Computed values

compound; case; functional; remark; result
bare Mo(110); inhibitor layer of methanethiol (bound by MeSH → CH3S* + ½ H2), 1.54 nm² cell; r2SCAN+rVV10; "this method missed its lab check on layers' densities and losses; its electronic state is in doubt"; saturation coverage, until sites run out or further molecules gain over 2.0 eV less than the first 7.8 molecules per nm²
chlorine-functionalized SiO2(101) in the α-cristobalite phase with 4.9 Cl per nm²; inhibitor layer of aniline (bound by aniline + Cl* → C6H6N* + HCl), 1.63 nm² of surface per supercell; optB88-vdW//r2SCAN+rVV10; "r2SCAN+rVV10 missed its lab check on layers' densities and losses; this layer may not form"; saturation coverage, until sites run out or further molecules gain over 0.5 eV less than the first 4.9 molecules per nm²
hydroxylated wurtzite ZnO(0001), with 5.6 bridging OH per nm²; inhibitor layer of (dimethylamino)trimethylsilane (bound by SiMe3(NMe2) + H* → SiC3H9* + C2H7N), 1.44 nm² cell; ωB97M-V//r2SCAN+rVV10; "r2SCAN+rVV10 missed its lab check on layers' densities and losses; this layer may not form"; saturation coverage, until sites run out or further molecules gain over 0.5 eV less than the first 2.8 molecules per nm²
Si(100)-(2×1) with one Si–OH and one Si–H per dimer and all Si–OH sites along the same edge of the row; inhibitor layer of aniline (bound by aniline → C6H6N* + H*, opening a bond of the surface), 1.18 nm² of surface per supercell; ωB97M-V//r2SCAN+rVV10; "r2SCAN+rVV10 missed its lab check on layers' densities and losses; this layer may not form"; saturation coverage, until sites run out or further molecules gain over 0.5 eV less than the first 2.5 molecules per nm²
amorphous Al2O3 film surface with an areal OH density of 7.2/nm²; inhibitor layer of butylsilane (bound by SiH3(nBu) + H* → SiC4H11* + H2), 1.11 nm² of surface per supercell; optB88-vdW//r2SCAN+rVV10; "r2SCAN+rVV10 missed its lab check on layers' densities and losses; one patch of a glass that a learned potential made; sensitive to the site; the slab has a lower form"; saturation coverage, until sites run out or further molecules gain over 0.5 eV less than the first 3.6 molecules per nm²
clean (111) face of CoSi2 exposing a Si-Co-Si triple layer; inhibitor layer of (dimethylamino)trimethylsilane (bound by SiMe3(NMe2) → SiC5H14N* + H*), 1.10 nm² of surface per supercell; RPBE//r2SCAN+rVV10; r2SCAN+rVV10 missed its lab check on layers' densities and losses; saturation coverage, until sites run out or further molecules gain over 0.6 eV less than the first 0.9 molecules per nm²
clean Ru(0001); inhibitor layer of trimethoxy(propyl)silane (bound by Si(nPr)(OMe)3 → SiC6H15O3* + ½ H2), 1.57 nm² of surface per supercell; rev-vdW-DF2//r2SCAN+rVV10; r2SCAN+rVV10 missed its lab check on layers' densities and losses; saturation coverage, until sites run out or further molecules gain over 1.1 eV less than the first 1.9 molecules per nm²
clean Cu(111); inhibitor layer of phenylphosphonic acid (bound by PhPO3H2 → PC6H6O3* + ½ H2), 1.48 nm² of surface per supercell; RPBE//r2SCAN+rVV10; r2SCAN+rVV10 missed its lab check on layers' densities and losses; saturation coverage, until sites run out or further molecules gain over 1.2 eV less than the first 4.0 molecules per nm²
clean W(110); inhibitor layer of 1,3-diisopropylimidazol-2-ylidene (bound by IiPr → C9H15N2* + ½ H2), 1.48 nm² of surface per supercell; r2SCAN+rVV10; this method missed its lab check on layers' densities and losses; saturation coverage, until sites run out or further molecules gain over 2.0 eV less than the first 1.3 molecules per nm²
amorphous HfO2 film surface with an areal OH density of 6.7/nm²; inhibitor layer of benzenethiol (bound by PhSH + OH* → C6H5S* + H2O), 1.19 nm² of surface per supercell; ωB97M-V//r2SCAN+rVV10; "r2SCAN+rVV10 missed its lab check on layers' densities and losses; one patch of a glass that a learned potential made; the full layer is unfavourable at 200 °C and 100 Pa"; saturation coverage, until sites run out or further molecules gain over 0.7 eV less than the first 4.2 molecules per nm²
pristine TiN(100); inhibitor layer of HCOOH (bound by HCOOH → CHO2* + ½ H2), 1.78 nm² of surface per supercell; r2SCAN+rVV10; "this method missed its lab check on layers' densities and losses; its electronic state is in doubt"; saturation coverage, until sites run out or further molecules gain over 1.5 eV less than the first 5.6 molecules per nm²
hydroxylated m-ZrO2(-111) surface (4.5 bridging OH/nm²); inhibitor layer of acetylacetone (enol) (bound by Hacac + OH* → C5H7O2* + H2O), 1.33 nm² of surface per supercell; r2SCAN+rVV10; this method missed its lab check on layers' densities and losses; saturation coverage, until sites run out or further molecules gain over 1.0 eV less than the first 3.0 molecules per nm²
amorphous TiO2 film surface with an areal OH density of 4.1/nm²; inhibitor layer of bis(dimethylamino)dimethylsilane (bound by SiMe2(NMe2)2 + H* → SiC4H12N* + C2H7N), 1.46 nm² of surface per supercell; HSE06-D3(BJ)//r2SCAN+rVV10; "r2SCAN+rVV10 missed its lab check on layers' densities and losses; one patch of a glass that a learned potential made"; saturation coverage, until sites run out or further molecules gain over 0.6 eV less than the first 2.0 molecules per nm²
a-Si3N4 with an areal density of 4.3 per nm² for NH2 and 4.3 per nm² for NH; inhibitor layer of benzotriazole (bound by benzotriazole + NH2* → C6H4N3* + NH3), 1.16 nm² of surface per supercell; optB88-vdW//r2SCAN+rVV10; "r2SCAN+rVV10 missed its lab check on layers' densities and losses; one patch of a glass that a learned potential made; the slab has a lower form"; saturation coverage, until sites run out or further molecules gain over 0.6 eV less than the first 3.4 molecules per nm²
Cu2O(100) with 5.6×10¹⁴ cm⁻² bridging OH (copper native oxide model); inhibitor layer of acetylacetone (enol) (bound by Hacac + OH* → C5H7O2* + H2O), 1.43 nm² of surface per supercell; rev-vdW-DF2//r2SCAN+rVV10; r2SCAN+rVV10 missed its lab check on layers' densities and losses; saturation coverage, until sites run out or further molecules gain over 0.5 eV less than the first 2.8 molecules per nm²
bare C54-TiSi2(001); inhibitor layer of aniline (bound by aniline → C6H6N* + H*), 1.57 nm² cell; rev-vdW-DF2//r2SCAN+rVV10; "r2SCAN+rVV10 missed its lab check on layers' densities and losses; the full layer is bonded otherwise than a lone molecule; the slab has a lower form"; saturation coverage, until sites run out or further molecules gain over 1.0 eV less than the first 4.5 molecules per nm²